La-doped InGaZnO4 (R3m, 6.25% of Ga sites, 7.7×10²⁰ cm⁻³), crystal with Ga and Zn in separate layers, periodic array of neutral dopants, at the undoped r2SCAN lattice, no spin-orbit coupling / TASK on r2SCAN geometries (remark: not checked against measurements) / mean energy of the La f level in the conduction band (above the valence band edge): 5.92 eV / bottom of the La f level in the conduction band (above the valence band edge): 5.81 eV / top of the La f level in the conduction band (above the valence band edge): 6.01 eV / filling of the La f level in the conduction band: 0.0 % / share on La of the La f level in the conduction band: 39 %